Computed values

Q: What does DFT-r2SCAN give for a neutral Ba interstitial in BaPbZr2O6 [Amm2] (30-atom cell, from the pure elements) (remark: doubtful: it includes the strain energy of another functional's geometry)?
A: The formation energy is 2.48 eV.

Task: estimate the PBE+rVV10L result for NbSe<sub>2</sub>Te<sub>2</sub>W [P-6m2] (remark: doubtful).
Answer: DOS within ~0.4 eV of E<sub>F</sub> 0.496 states/eV per atom

Q: What does vdW-DF2 give for a (100)-cut slab of AlGeMn (roughly 10 Å in thickness, outermost Mn sites occupied by Na)?
A: The DOS within ~0.2 eV of E<sub>F</sub> is 0.478 states/eV per atom, the spin polarisation near the Fermi level is -3.79 % and the largest local magnetic moment (spin contribution) is 2.501 Bohr magnetons.

Task: estimate the DFT-HSE06 result for the (11-20) surface of SnSi3 [P3m1] (8.1 Å film, hydrogen-capped).
Answer: theoretical VBM–CBM gap 2.16 eV

Task: estimate the DFT (LDA) result for a (11-20) slab of CoIrNiSi<sub>6</sub> [P3m1] (film thickness 5.8 Å).
Answer: E<sub>vac</sub> − E<sub>F</sub> 4.93 eV

Task: estimate the PET-MAD-S 1.6 (machine-learned potential) result for the (11-20) surface of Cd2AsCl [P3m1] (6.7 Å film).
Answer: surface formation energy 0.26 J/m^2

Task: estimate the DFT-PBEsol result for the (010) surface of Ca2GaSn [Amm2] (4.5 Å film).
Answer: E<sub>vac</sub> − E<sub>F</sub> 2.14 eV

Q: What does DFT-PBE give for N<sub>3</sub>TiZr<sub>2</sub> [P-3m1]?
A: The length of lattice vector a is 3.175 Å and the unit-cell parameter c is 7.732 Å.

Task: estimate the PET-MAD-S 1.6 (machine-learned potential) result for HfSi<sub>6</sub>Ta<sub>2</sub> [C222].
Answer: shear modulus (VRH average) 125.1 GPa, VRH Young's modulus 297.2 GPa, ν<sub>H</sub> 0.188, polycrystalline longitudinal sound velocity 6.068 km s⁻¹, v<sub>t</sub> (polycrystal) 3.761 km s⁻¹ and Debye temperature from elastic constants 502.9 K

Q: What does DFT-PBEsol give for a (001) slab of B20 CoSi (film thickness 4.4 Å)?
A: The E<sub>vac</sub> − E<sub>F</sub> is 4.72 eV.
Experiment gives CoSi (P213) a work function of 4.87 eV (polycrystal).

Task: estimate the DFT-r2SCAN result for a Ti dopant on a Nb site in C<sub>3</sub>NbTa<sub>2</sub> [P-3m1] (site fraction 1/4).
Answer: DOS within ~0.4 eV of E<sub>F</sub> 0.315 states/eV per atom

Task: estimate the DFT-PBE result for S substituting for Cl (next to 1 Mg and 2 Zn) in a sheet of Mg2ZnCl6 (1 in 18).
Answer: net magnetic moment of the simulation cell (spin only) 1 Bohr magnetons and largest local magnetic moment (spin contribution) 0.398 Bohr magnetons